DFT results

compound & symmetry & system & theory & remark & result \\
\hline
wurtzite AlN & P63mc & interstitial Mg, neutral, 1e20 defects/cm³, averaged over directions & r²SCAN + T-matrix and Boltzmann transport & this method missed its lab check & κ_lat at 300 K with defect-induced IFC changes alone (defect mass set to zero) 131 W/mK \\
C & Fd-3m & substitutional Ca dopant, q = +2, 2 unpaired spins, without phonon-carrier scattering & r²SCAN + T-matrix and Boltzmann transport & this method missed its lab check on dopants that give free carriers; leaves out scattering by the defect's spin or reorientation; may not be converged in the phonon mesh; rough, as it's largely extrapolated to long waves; rough, as its spin state depends on the k-points & phononic thermal conductivity at 300 K with 1 × 10²¹ defects per cubic centimetre 112 W/mK \\
3C-SiC & F-43m & N interstitial defect, q = +1, S = 2/2, without phonon–carrier scattering, n_def = 1×10²⁰ cm⁻³ & HSE06 (partly with r²SCAN force constants) + T-matrix and Boltzmann transport & the same calculation in r2SCAN missed its lab check on dopants that give free carriers; the defect's scattering is probably a little low; leaves out scattering by the defect's spin or reorientation; may not be converged in the phonon mesh; from a small supercell, whose images affect the defect strongly & κ_lat at 300 K with defect-induced IFC changes alone (defect mass set to zero) 294 W/mK \\
wurtzite GaN & P63mc & interstitial B, charge +1, no free-carrier scattering, 1e20 defects/cm³ & r²SCAN + T-matrix and Boltzmann transport & this method missed its lab check on dopants that give free carriers; the defect's scattering is probably a little low & phonon thermal conductivity normal to the c-axis at 300 K 124 W/mK; κph(300 K) along c 119 W/mK \\
baddeleyite-type HfO2 & - & B dopant on a Hf site, q = +3, B relaxed off-site to a vacancy–interstitial-like geometry, no electron–phonon scattering, defect density 1e20 cm⁻³, isotropic average & HSE06 (partly with r²SCAN force constants) + T-matrix and Boltzmann transport & the same calculation in r2SCAN missed its lab check on dopants that give free carriers; the defect's scattering is probably a little low; the host's anharmonic force constants fit less well than usual & lattice thermal conductivity κL at 300 K including only the force-constant perturbation of the defect 8.58 W/mK \\
ZnInGaO4 & R3m & La on Ga's site, ordered model, neutral, 1e20 defects/cm³ & PBEsol (partly with r²SCAN force constants) + T-matrix and Boltzmann transport & the same calculation in r2SCAN missed its lab check; the real, disordered material conducts heat much less well & κph(300 K) along c 13.6 W/mK \\
cubic BAs & F-43m & interstitial Fe, charge +1, 3 unpaired electrons, no free-carrier scattering, 1e20 defects/cm³ & HSE06 (partly with r²SCAN force constants) + T-matrix and Boltzmann transport & the same calculation in r2SCAN missed its lab check on dopants that give free carriers; leaves out scattering by the defect's spin or reorientation; rough, as its electronic state depends on the k-points & kL (T = 300 K, boundary scattering length 20 nm) 17.0 W/mK; kL (T = 300 K, boundary scattering length 100 nm) 39.4 W/mK; kL (T = 300 K, boundary scattering length 1000 nm) 72.4 W/mK \\
beta-Si3N4 & P63/m & B on Si's site, neutral, 1 unpaired electron, averaged over directions & r²SCAN + T-matrix and Boltzmann transport & this method missed its lab check; leaves out scattering by the defect's spin or reorientation; this method makes the pure crystal's conductivity far too high & kL (300 K, defect conc. 1e17 cm⁻³) 205 W/mK; κph (T = 300 K, n_def = 1 × 10¹⁸ cm⁻³) 204 W/mK; phonon thermal conductivity at 300 K and a defect density of 1 × 10¹⁹ cm⁻³ 195 W/mK; phonon thermal conductivity at 300 K and a defect density of 1 × 10²⁰ cm⁻³ 150 W/mK; phononic thermal conductivity at 300 K with 1 × 10²¹ defects per cubic centimetre 77.6 W/mK \\
diamond cubic Si & - & substitutional Mo dopant, defect charge -1, spin moment 1 μB, phonon-electron scattering not included & r²SCAN + T-matrix and Boltzmann transport & this method missed its lab check on dopants that give free carriers; leaves out scattering by the defect's spin or reorientation; sensitive to a small gap between the defect's levels & kL (300 K, defect conc. 1e17 cm⁻³) 164 W/mK; κph (T = 300 K, n_def = 1 × 10¹⁸ cm⁻³) 158 W/mK; phonon thermal conductivity at 300 K and a defect density of 1 × 10¹⁹ cm⁻³ 132 W/mK; phonon thermal conductivity at 300 K and a defect density of 1 × 10²⁰ cm⁻³ 72.7 W/mK \\
beta-Ga2O3 & - & Si dopant on an O site, threefold-coordinated O site with two tetrahedral Ga neighbors, neutral charge state, Si relaxed off-center, directionally averaged & r²SCAN + T-matrix and Boltzmann transport & this method missed its lab check & kL (300 K, defect conc. 1e17 cm⁻³) 18.7 W/mK; κph (T = 300 K, n_def = 1 × 10¹⁸ cm⁻³) 18.7 W/mK; phonon thermal conductivity at 300 K and a defect density of 1 × 10¹⁹ cm⁻³ 18.1 W/mK; phonon thermal conductivity at 300 K and a defect density of 1 × 10²⁰ cm⁻³ 14.6 W/mK; phononic thermal conductivity at 300 K with 1 × 10²¹ defects per cubic centimetre 8.14 W/mK \\
zinc-blende InAs & F-43m & B interstitial defect, charge state +1, free-carrier scattering neglected, defect concentration 1 × 10²⁰ cm⁻³ & HSE06 (partly with r²SCAN force constants) + T-matrix and Boltzmann transport & the same calculation in r2SCAN missed its lab check on dopants that give free carriers; the defect's scattering is probably a little low; from a small supercell, whose images affect the defect strongly & kL (T = 300 K, boundary scattering length 20 nm) 2.60 W/mK; kL (T = 300 K, boundary scattering length 100 nm) 4.57 W/mK; kL (T = 300 K, boundary scattering length 1000 nm) 7.49 W/mK \\
BN & F-43m & Cu dopant on a B site, defect charge -1, spin moment 1 μB, 1×10²⁰ defects per cm³, phonon-electron scattering not included & HSE06 (partly with r²SCAN force constants) + T-matrix and Boltzmann transport & the same calculation in r2SCAN missed its lab check on dopants that give free carriers; the defect's scattering is probably a little low; leaves out scattering by the defect's spin or reorientation; rough, as its electronic state depends on the k-points; the force constants are rough & lattice thermal conductivity κL at 300 K including only the force-constant perturbation of the defect 347 W/mK \\